compound, symmetry, system, method, remark, calculated band gap [eV], measured
hexagonal cadmium sulphide, -, -, RPBE+D3, -, 1.35, band gap 2.53 eV (hexagonal)
orthorhombic Ge2Si2TaW, "Amm2, orthorhombic", -, r2SCAN+SOC, -, 0.00, -
hexagonal C2SiTi, "P6_3mc, hexagonal", biaxially strained by -1.5% in the (0001) plane, DFT (PBEsol), -, 1.10, -
trigonal In4SSeTe2, "P3m1, trigonal", biaxially strained by +0.75% in the (0001) plane, DFT (LDA), doubtful: the gap is so narrow that the bands may be crossed or inverted, 0.08, -